r2SCAN-D4//ωB97X-D3(BJ) predicts that gaseous LaOBr (name: bromooxolanthanum) (remark: not checked against measurements; this method's vertical and adiabatic electronic energies are in an impossible order, so at least one is poor) has a vertical ionization energy of 8.70 eV and an adiabatic ionisation energy of 8.85 eV.

CCSD(T)//ωB97X-D3(BJ) gives gaseous OsF5 (name: osmium pentafluoride) (remark: not checked against measurements; a large triples correction) a vertical ionization energy of 11.83 eV.

r2SCAN-D4//ωB97X-D3(BJ) gives gaseous Mn(OH)(hfac) (name: (hexafluoroacetylacetonato)(hydroxo)manganese) (remark: not checked against measurements) a vertical ionization energy of 8.87 eV, an adiabatic ionisation energy of 8.09 eV, an electron affinity at the fixed neutral geometry of 1.63 eV, an adiabatic electron affinity (EA_a) of 2.17 eV and an anion vertical electron detachment energy (VEDE) of 2.51 eV.

ωB97M-V//ωB97X-D3(BJ) predicts that gaseous Hf(NMe2)3(SMe) (name: tris(dimethylamido)(methanethiolato)hafnium) (remark: not checked against measurements) has a vertical ionization energy of 7.89 eV and an adiabatic ionisation energy of 7.25 eV.

CCSD(T)//ωB97X-D3(BJ) predicts that gaseous WCl2Br3 (name: tribromodichlorotungsten) (remark: not checked against measurements) has a vertical ionization energy of 8.42 eV, an adiabatic ionisation energy of 8.35 eV, an electron affinity at the fixed neutral geometry of 3.21 eV, an adiabatic electron affinity (EA_a) of 3.55 eV and an anion vertical electron detachment energy (VEDE) of 3.62 eV.

B2GP-PLYP-D3(BJ)//ωB97X-D3(BJ) gives gaseous W(CO)5(thf) (name: pentacarbonyl(tetrahydrofuran)tungsten) (remark: not checked against measurements) a vertical ionization energy of 7.53 eV, an adiabatic ionisation energy of 7.34 eV, an electron affinity at the fixed neutral geometry of 0.33 eV, an AEA to a weakly bound anionic complex of fragments of 1.00 eV and an anion VDE (anion is a weakly bound complex of fragments) of 2.40 eV.

CCSD(T)//ωB97X-D3(BJ) gives gaseous Ge(GeH3)Cl3 (name: trichloro(germyl)germane) a vertical ionization energy of 10.68 eV.

PBE0-D3(BJ)//ωB97X-D3(BJ) gives gaseous BMe3(thf) (name: trimethyl(tetrahydrofuran)boron) (remark: not checked against measurements) a vertical ionization energy of 9.10 eV and an adiabatic ionisation energy of 7.84 eV.

r2SCAN-D4//ωB97X-D3(BJ) predicts that gaseous Fe(CO)4(NMe3) (name: tetracarbonyl(trimethylamine)iron) (remark: not checked against measurements; the double hybrid and the other functionals disagree) has a vertical ionization energy of 7.57 eV, an adiabatic ionisation energy of 6.99 eV and an AEA to a weakly bound anionic complex of fragments of 1.49 eV.

PBE0-D3(BJ)//ωB97X-D3(BJ) gives gaseous CoCp(C4H6) (name: (butadiene)(cyclopentadienyl)cobalt) (remark: not checked against measurements; the double hybrid and the other functionals disagree) a vertical ionization energy of 6.69 eV and an adiabatic ionisation energy of 6.35 eV.

PBE0-D3(BJ)//ωB97X-D3(BJ) gives gaseous P(SMe)3 (name: tris(methanethiolato)phosphine) (remark: not checked against measurements) a vertical ionization energy of 8.11 eV, an adiabatic ionisation energy of 7.58 eV, an adiabatic electron affinity (EA_a) of 0.19 eV and an anion vertical electron detachment energy (VEDE) of 1.65 eV.